{"formula": "YIrSi3", "sg": "I4mm", "case": "(100) surface, 6.2 Å film", "xc": "DFT (LDA)", "density of states N(E) averaged over approximately EF ± 0.2 eV [states/eV per atom]": 0.409}
{"formula": "kotulskite (PdTe)", "sg": "No. 194", "xc": "DFT (LDA)", "density of states N(E) averaged over approximately EF ± 0.2 eV [states/eV per atom]": 0.528, "average Fermi velocity [10⁵ m/s]": 5.724}
{"formula": "CuNi₃", "sg": "No. 166", "case": "(11-20) face, slab thickness = 4.9 Å", "xc": "BEEF-vdW", "density of states N(E) averaged over approximately EF ± 0.2 eV [states/eV per atom]": 1.623, "spin polarization near the Fermi level [%]": -78.93, "highest spin magnetic moment among all atomic sites [μB]": 0.713}
{"formula": "ZrGaSe", "sg": "P4/nmm", "case": "(100) surface, 7.3 Å film", "xc": "HISS", "remark": "doubtful", "density of states N(E) averaged over approximately EF ± 0.2 eV [states/eV per atom]": 0.350}
{"formula": "Al", "case": "(10-11)-oriented film, ~11 Å thick, outermost Al replaced by Co", "xc": "DFT-r2SCAN", "density of states N(E) averaged over approximately EF ± 0.2 eV [states/eV per atom]": 0.434}
{"formula": "Al₃CuAu₂Hf₃", "sg": "No. 189", "xc": "DFT-HSE06", "density of states N(E) averaged over approximately EF ± 0.2 eV [states/eV per atom]": 0.247}
{"formula": "Y₄AsTe₃", "sg": "No. 139", "xc": "rev-vdW-DF2", "density of states N(E) averaged over approximately EF ± 0.2 eV [states/eV per atom]": 0.432}
{"formula": "NiCo₃", "sg": "No. 221", "case": "(111) face, slab thickness = 4.0 Å", "xc": "DFT-HSE06", "remark": "doubtful: the cells may be in different spin or electronic states, so their differences needn't come from the stated change", "density of states N(E) averaged over approximately EF ± 0.2 eV [states/eV per atom]": 0.153, "spin polarization near the Fermi level [%]": 5.33, "highest spin magnetic moment among all atomic sites [μB]": 2.129}
{"formula": "Ag₂Pd₅La", "sg": "No. 139", "xc": "DFT-HSE06", "density of states N(E) averaged over approximately EF ± 0.2 eV [states/eV per atom]": 0.189}
{"formula": "Ga₂Pd₂ScLa", "case": "(10-10)-oriented film, ~12 Å thick, outermost Ga replaced by In", "xc": "DFT-PBEsol", "density of states N(E) averaged over approximately EF ± 0.2 eV [states/eV per atom]": 0.785}
{"formula": "ZnIr₂Sc₃", "sg": "No. 123", "case": "(101) face, slab thickness = 6.1 Å", "xc": "HSE12", "remark": "doubtful", "density of states N(E) averaged over approximately EF ± 0.2 eV [states/eV per atom]": 0.511}
{"formula": "InPd₂Y₂", "case": "(100)-oriented film, with a thickness of about 8 Å", "xc": "vdW-DF2", "density of states N(E) averaged over approximately EF ± 0.2 eV [states/eV per atom]": 0.668}
{"formula": "SrAg4Ge2", "sg": "Cmmm", "case": "(100) surface, 8.8 Å film", "xc": "HISS", "remark": "doubtful", "density of states N(E) averaged over approximately EF ± 0.2 eV [states/eV per atom]": 0.331}
{"formula": "CoTiP", "sg": "No. 62", "case": "(001) face, slab thickness = 6.8 Å", "xc": "HISS", "density of states N(E) averaged over approximately EF ± 0.2 eV [states/eV per atom]": 0.235}
{"formula": "Ca₄Sb₂N", "case": "(100)-oriented film, around 10 Å in thickness, indices relative to the ordered structure's axes, outermost Ca exchanged for Ba", "xc": "DFT-PBEsol", "density of states N(E) averaged over approximately EF ± 0.2 eV [states/eV per atom]": 0.884}
{"formula": "MoW", "sg": "No. 227", "case": "(111) face, slab thickness = 7.3 Å", "xc": "DFT-r2SCAN", "density of states N(E) averaged over approximately EF ± 0.2 eV [states/eV per atom]": 0.759}
{"formula": "Fe₃Ti₂Sc", "sg": "No. 123", "case": "(110) face, slab thickness = 12.5 Å", "xc": "DFT-r2SCAN", "remark": "doubtful", "density of states N(E) averaged over approximately EF ± 0.2 eV [states/eV per atom]": 0.733, "spin polarization near the Fermi level [%]": -45.35, "highest spin magnetic moment among all atomic sites [μB]": 2.560}
{"formula": "CuCo", "sg": "No. 166", "case": "(11-20) face, slab thickness = 7.4 Å", "xc": "DFT-r2SCAN", "density of states N(E) averaged over approximately EF ± 0.2 eV [states/eV per atom]": 0.615, "spin polarization near the Fermi level [%]": -42.17, "highest spin magnetic moment among all atomic sites [μB]": 2.100}
{"formula": "Zr₂HfN", "sg": "No. 71", "case": "(010) face, slab thickness = 8.8 Å", "xc": "DFT-HSE06", "density of states N(E) averaged over approximately EF ± 0.2 eV [states/eV per atom]": 0.519}
{"formula": "Ba6CaMg", "sg": "I4/mmm", "case": "(100) surface, 12.7 Å film", "xc": "DFT-HSE06", "density of states N(E) averaged over approximately EF ± 0.2 eV [states/eV per atom]": 1.128}
{"formula": "Al₉NbTi₂", "sg": "No. 71", "case": "(001) face, slab thickness = 5.7 Å", "xc": "r2SCAN+rVV10+SOC", "density of states N(E) averaged over approximately EF ± 0.2 eV [states/eV per atom]": 0.736}
{"formula": "GaPt₂Mg₄Si", "sg": "No. 187", "case": "(11-20) face, slab thickness = 10.8 Å", "xc": "DFT-PBEsol", "density of states N(E) averaged over approximately EF ± 0.2 eV [states/eV per atom]": 0.278}
{"formula": "Pd₃Pt₄", "sg": "No. 71", "case": "(010) face, slab thickness = 7.8 Å", "xc": "HISS", "density of states N(E) averaged over approximately EF ± 0.2 eV [states/eV per atom]": 0.933}
{"formula": "Sn₃Pt₂", "sg": "No. 167", "xc": "DFT (LDA)", "remark": "doubtful", "density of states N(E) averaged over approximately EF ± 0.2 eV [states/eV per atom]": 0.365}
{"formula": "Rh₂Ta", "sg": "No. 65", "case": "(100) face, slab thickness = 3.9 Å", "xc": "BEEF-vdW", "density of states N(E) averaged over approximately EF ± 0.2 eV [states/eV per atom]": 0.833}
{"formula": "Ru₂LaGe₂", "sg": "No. 139", "case": "(100) face, slab thickness = 4.3 Å", "xc": "DFT-PBEsol", "density of states N(E) averaged over approximately EF ± 0.2 eV [states/eV per atom]": 1.039}
{"formula": "Al₂Ca₃Si₂", "sg": "No. 71", "case": "(010) face, slab thickness = 4.5 Å", "xc": "DFT-PBEsol", "density of states N(E) averaged over approximately EF ± 0.2 eV [states/eV per atom]": 0.982}
{"formula": "CuPdBr₆", "sg": "No. 12", "case": "2D sheet, 1 ML", "xc": "DFT (LDA)", "density of states N(E) averaged over approximately EF ± 0.2 eV [states/eV per atom]": 0.920, "highest spin magnetic moment among all atomic sites [μB]": 0.000}
{"formula": "Ni₂B", "sg": "No. 62", "case": "(001) face, slab thickness = 12.5 Å", "xc": "DFT (LDA)", "density of states N(E) averaged over approximately EF ± 0.2 eV [states/eV per atom]": 0.586}
{"formula": "Mo₂NbTa₃", "sg": "No. 123", "case": "(110) face, slab thickness = 4.5 Å", "xc": "vdW-DF-cx", "density of states N(E) averaged over approximately EF ± 0.2 eV [states/eV per atom]": 1.291}
{"formula": "Ag₂Mg₅Ca", "sg": "No. 71", "case": "(100) face, slab thickness = 7.2 Å", "xc": "AM05", "density of states N(E) averaged over approximately EF ± 0.2 eV [states/eV per atom]": 0.551}
{"formula": "ZnHf₂", "sg": "No. 139", "case": "(100) face, slab thickness = 6.4 Å", "xc": "DFT-r2SCAN", "density of states N(E) averaged over approximately EF ± 0.2 eV [states/eV per atom]": 1.293}